bare Mo(110), O atom (bonded to C, and to 2 Mo of the surface; one of 2 alike) of intact adsorbed Cr(CO)6, coverage 0.89 per nm²; r²SCAN+rVV10; d_O-C 1.35 Å; distance from O to the nearest surface Mo atom 2.13 Å; length of the longest bond from oxygen to surface molybdenum 2.27 Å; Δz above the uppermost heavy atom of the adsorbate-free surface 1.7 Å
TMS-functionalized α-cristobalite SiO2(101) with 2.4 O-TMS and 2.4 OH per nm², O atom (in a molecule with no bond to the surface; bonded to C; accepting 2 H bonds from O) of intact adsorbed 2,2,6,6-tetramethyl-3,5-heptanedione (enol), adsorbate coverage of 0.61 per nm²; r²SCAN+rVV10 (remark: one of several forms of this termination); d_O-C 1.26 Å; shortest H-bond length H···A (accepted from O) 1.53 Å; Δz above the uppermost heavy atom of the adsorbate-free surface -1.0 Å
bare h-La2O3(0001), O atom (bonded to C, and to La of the surface; accepting an H bond from O) of intact adsorbed acetylacetone (enol), adsorbate coverage of 0.83 per nm²; r²SCAN+rVV10 (remark: at best metastable, as a reacted form is lower); d_O-C 1.31 Å; O(adsorbate)-La(surface) bond distance 2.48 Å; H-to-acceptor distance in the hydrogen bond received from oxygen 1.62 Å; Δz above the uppermost heavy atom of the adsorbate-free surface 1.7 Å
clean (001) face of HfO2 in the monoclinic phase, O atom (bonded to C and Si, and to Hf of the surface) of intact adsorbed Si(OEt)4, adsorbate coverage of 0.95 per nm²; r²SCAN+rVV10 (remark: the surface is metastable, as it has a lower form; partly dissociated, with a bond stretched by over 18%; at best metastable, as a reacted form is lower); d_O-C 1.45 Å; d_O-Si 1.82 Å; O(adsorbate)-Hf(surface) bond distance 2.15 Å; Δz above the uppermost heavy atom of the adsorbate-free surface 1.2 Å